DFT results

## InGa2As3 [Imm2], (100) surface, 6.1 Å film
PET-MAD-S 1.6 (machine-learned potential) results
surface formation energy: 0.7 J m⁻²

## Al2AsSb [R3m], (11-20) surface, 14.6 Å film
DFT-LDA results
surface formation energy: 0.7 J m⁻²

## CGeSi2 [P3m1, no. 156], (11-20) slab, 10.4 Å thin film
GGA-PBE results
surface formation energy: 0.1 J m⁻²

## Ag2Si2Sr [I4/mmm, no. 139], (100) slab, 4.3 Å thin film
SevenNet-0 (machine-learned potential) results
surface formation energy: 0.7 J m⁻²

## MgO, (001) slab, 6.4 Å thin film
SCAN results
surface formation energy: 1.1 J m⁻²
experiment: surface energy 1.15 J/m² (rock-salt, (001) face)

## CrNaSe2 [R-3m, no. 166], (11-20) slab, 3.7 Å thin film
r²SCAN results
surface formation energy: 0.6 J m⁻²

## O5Sn2Zn [Cmcm, no. 63], (001) slab, 5.2 Å thin film
LAK results
remark: doubtful: it includes the strain energy of another functional's geometry
surface formation energy: 2.1 J m⁻²

## Hf3Zr [P-6m2], (11-20) surface, 9.6 Å film
GGA-PBE results
surface formation energy: 1.8 J m⁻²

## FePtNi2 [P-6m2], (11-20) surface, 5.3 Å film
EAM (force field) results
surface formation energy: 2.2 J m⁻²

## Li2Na2SeTe [R3m, no. 160], (11-20) slab, 7.1 Å thin film
r2SCAN+D3(BJ) results
remark: doubtful: it includes the strain energy of another functional's geometry
surface formation energy: 0.4 J m⁻²

## MoW2 [Fmmm, no. 69], (001) slab, 20.0 Å thin film
GGA-PBEsol results
surface formation energy: 3.5 J m⁻²

## InGa3P2As2 [Cm], (010) surface, 10.0 Å film
GGA-PBEsol results
surface formation energy: 0.7 J m⁻²

## C3Hf2NTi2 [R-3m, no. 166], (11-20) slab, 6.3 Å thin film
DFT-LDA results
remark: doubtful: it includes the strain energy of another functional's geometry
surface formation energy: 3.7 J m⁻²

## Al2As3Ga2Sb [R3m, no. 160], (11-20) slab, 10.4 Å thin film
GGA-PBE results
surface formation energy: 0.5 J m⁻²

## N2Zr3 [R-3c, no. 167], (0001) slab, 10.5 Å thin film
GGA-PBE results
surface formation energy: 2.4 J m⁻²

## A7 Sb, (0001) slab, 11.0 Å thin film
CHGNet 0.3.0 (machine-learned potential) results
surface formation energy: 0.2 J m⁻²

## ThSiO4 [I41/amd], (100) surface, 10.7 Å film
r²SCAN results
surface formation energy: 0.9 J m⁻²

## Ca2O4Pb [Pbam, no. 55], (010) slab, 5.0 Å thin film
PBE+D3 results
remark: doubtful: it includes the strain energy of another functional's geometry
surface formation energy: 1.4 J m⁻²

## rock-salt LiCl [Fm-3m], (110) surface, 9.0 Å film
PBE+D3(BJ) results
remark: doubtful: it includes the strain energy of another functional's geometry
surface formation energy: 0.5 J m⁻²

## α-cristobalite O2Si [P4_12_12, no. 92], (001) slab, 8.8 Å thin film
GGA-PBE results
remark: doubtful: it includes the strain energy of another functional's geometry
surface formation energy: 1.9 J m⁻²
experiment: O2Si (amorphous): mean surface energy 0.259 J/m² (296 K, heat of solution)

## HfWO4 [P4/mmm], (101) surface, 5.7 Å film
GGA-PBE results
remark: doubtful: it includes the strain energy of another functional's geometry
surface formation energy: 1.0 J m⁻²

## MoW [Cmmm, no. 65], (010) slab, 4.5 Å thin film
r²SCAN results
surface formation energy: 3.1 J m⁻²

## AgCuInSn [P3m1, no. 156], (11-20) slab, 4.3 Å thin film
MACE-MPA-0 (machine-learned potential) results
surface formation energy: 0.6 J m⁻²

## S2SeZn3 [P3m1, no. 156], (11-20) slab, 7.7 Å thin film
PET-OMat-S (machine-learned potential) results
surface formation energy: 0.3 J m⁻²

## W2CoNi [Pmmm], (110) surface, 8.7 Å film
GGA-PBE results
surface formation energy: 2.7 J m⁻²

## InLi2O4Sc [I-4m2, no. 119], (100) slab, 8.5 Å thin film
GGA-PBE results
remark: doubtful: it includes the strain energy of another functional's geometry
surface formation energy: 0.7 J m⁻²

## ilmenite O3SnZn, (0001) slab, 4.8 Å thin film
SevenNet-0 (machine-learned potential) results
surface formation energy: 0.3 J m⁻²

## zeta-Fe2N-type CW2, (001) slab, 5.2 Å thin film
SevenNet-0 (machine-learned potential) results
surface formation energy: 3.9 J m⁻²

## B3 OZn, (110) slab, 9.7 Å thin film
r²SCAN results
remark: doubtful: it includes the strain energy of another functional's geometry
surface formation energy: 1.2 J m⁻²

## orthorhombic LaO3Sc [Pnma, no. 62], (001) slab, 5.7 Å thin film
MACE-MPA-0 (machine-learned potential) results
surface formation energy: 1.1 J m⁻²

## B2GaN3 [Imm2, no. 44], (100) slab, 8.2 Å thin film
DFT-LDA results
remark: doubtful: it includes the strain energy of another functional's geometry
surface formation energy: 2.0 J m⁻²

## Sb2SrZn2 [P-3m1, no. 164], (11-20) slab, 4.5 Å thin film
GGA-PBEsol results
surface formation energy: 0.5 J m⁻²